1. CdZnSi₂As₄ in I-4, tetragonal: Boltzmann equation in r2SCAN+rVV10 r2SCAN Boltzmann-transport lattice thermal conductivity anisotropy (highest/lowest direction) at 300 K 1.13, κ_lat along the lowest-conductivity axis (T = 300 K, BTE, r²SCAN) 10.00 W/(m·K), mean fractional phonon linewidth ⟨Γ/ω⟩ at T = 300 K from vdW-corrected r²SCAN 0.7 %, κl,avg (300 K, phonon BTE, r2SCAN) 10.89 W/(m·K)
2. Ba₄Se₃Br in I4/mmm, tetragonal: Boltzmann equation in r2SCAN+rVV10 (remark: without scattering by electrons; metallic, and in good metals electrons carry most of the heat; the lattice part leaves out scattering by electrons, so may be too high) r2SCAN Boltzmann-transport lattice thermal conductivity anisotropy (highest/lowest direction) at 300 K 1.20, κ_lat along the lowest-conductivity axis (T = 300 K, BTE, r²SCAN) 7.96 W/(m·K), κl,avg (300 K, phonon BTE, r2SCAN) 9.02 W/(m·K), mean phonon thermal conductivity κph at 300 K and 20 nm grain size calculated using r2SCAN with van der Waals corrections 2.89 W/(m·K)
3. YMg₂Cr₃S₈ in R-3m, rhombohedral: Boltzmann equation in r2SCAN (remark: without scattering by spins) r2SCAN Boltzmann-transport lattice thermal conductivity anisotropy (highest/lowest direction) at 300 K 1.09, κ_lat along the lowest-conductivity axis (T = 300 K, BTE, r²SCAN) 11.24 W/(m·K), κl,avg at T = 300 K (r²SCAN) 11.59 W/(m·K)
4. Li₄V₂F₉ in P-3c1, trigonal: Boltzmann equation in r2SCAN (remark: without scattering by spins) r2SCAN Boltzmann-transport lattice thermal conductivity anisotropy (highest/lowest direction) at 300 K 1.11, κ_lat along the lowest-conductivity axis (T = 300 K, BTE, r²SCAN) 2.65 W/(m·K), κl,avg at T = 300 K (r²SCAN) 2.74 W/(m·K)